Task: estimate the result of a mean-field microkinetic model on RPBE//rev-vdW-DF2 (worse than guessing on published processes) for Mo₅Si₃-on-Mo₅Si₃(110) thermal ALD (Si-terminated starting surface, MoO₂Br₂ pulse then Si₃H₈ pulse) (doses: 10 Pa for 2 s then 100 Pa for 10 s, with 5 s purges) (remark: this model missed its lab check; some by-products' volatility is assumed; saturation is unsure, as dense layers rebuild the surface; no growth of Mo5Si3, with solid SiO2 favoured; that may be false, as this functional puts deposition too far uphill).
Answer: net growth per cycle (GPC) of Mo at 400 °C 0.021 atoms/nm² and net growth per cycle (GPC) of Si at 400 °C 0.042 atoms/nm²

Q: What does a mean-field microkinetic model on rev-vdW-DF2 (worse than guessing on published processes) give for thermal ALD of Mo on Mo(110) from Mo(C6H6)(CO)3, then H2 (doses: 10 Pa for 2 s then 100 Pa for 10 s, with 5 s purges) (remark: this model missed its lab check; the model has no sink for the precursor's carbon, so any that stays limits growth; self-limited growth, with solid MoC favoured; the precursor alone deposits more if its residues can form a compound)?
A: The net growth per cycle (GPC) of Mo at 400 °C is 0.50 atoms/nm².